Calculated properties

r²SCAN+rVV10 predicts that AuPbSn (P63mc) has a formation enthalpy of -0.03 eV/atom.
r2SCAN meta-GGA gives Li₁₁Ir₇Pt₄Ga₂₂ (C2/m) a formation enthalpy of -0.58 eV/atom.